Simulation summary

A neutral vacancy on the Sn sublattice (V_{Sn}) (next to 14 Li) in Li7Sn2 in Cmmm (36-atom cell, Li-rich growth conditions) was studied in LAK (remark: doubtful: it includes the strain energy of another functional's geometry), where its formation enthalpy equals 0.9 eV.
A neutral vacancy on the Te sublattice (V_{Te}) in Mg3CTe in Pm-3m (vs. pure elements, 40 atoms/cell) was studied in PBEsol, where its formation enthalpy equals 3.1 eV.
Within PET-OMat-S (machine-learned potential), a neutral Ga-on-Se antisite in a sheet of GaSe (36-atom cell, Ga-rich) is found to have a formation enthalpy of 1.6 eV.
Within PBE, a neutral vacancy on the As sublattice (V_{As}) (site 1 of 5) in ordered In0.6Al0.4As in Cm (vs. pure elements, 30 atoms/cell) is found to have a formation enthalpy of 2.7 eV.
A neutral W-on-Mo antisite in TaWMo2Se8 in P-6m2 (36-atom cell, from the pure elements) was studied in PET-OMat-S (machine-learned potential) (remark: doubtful: it includes the strain energy of another functional's geometry), where its formation enthalpy equals 0.4 eV.
A neutral vacancy on the Si sublattice (V_{Si}) in WSiC2 in R3m (vs. pure elements, 28 atoms/cell) was studied in PBE (remark: doubtful: it includes the strain energy of another functional's geometry), where its formation enthalpy equals 3.4 eV.
A neutral In-on-P antisite (In_{P}) (next to 3 Ga and 1 In) in ordered In0.5Ga0.5P in P3m1 (vs. pure elements, 36 atoms/cell) was studied in PBEsol (remark: doubtful), where its formation enthalpy equals 2.4 eV.
A neutral vacancy on the F sublattice (V_{F}) in ReO3-type ScF3 (32-atom cell, Sc-rich growth conditions) was studied in PBEsol, where its formation enthalpy equals 1.3 eV.
Within PET-MAD-S 1.6 (machine-learned potential), a neutral Sb-on-P antisite (Sb_{P}) in InAlPSb in R3m (vs. pure elements, 28 atoms/cell) is found to have a formation enthalpy of 0.8 eV.
Neutral interstitial Li (Li_{i}) in SC16 GaAs (32-atom cell, As-rich growth conditions) was studied in rSCAN (remark: doubtful: it includes the strain energy of another functional's geometry), where its formation enthalpy equals 0.8 eV.
Within PBEsol, a neutral vacancy on the N sublattice (V_{N}) (next to 2 Hf, 2 Nb and 2 Ti) in HfTiNb2N4 in Pmm2 (vs. pure elements, 32 atoms/cell) is found to have a formation enthalpy of 3.2 eV.
A neutral Li interstitial in LiHS in Pmc21 (24-atom cell, from the pure elements) was studied in r2SCAN, where its formation enthalpy equals 0.8 eV.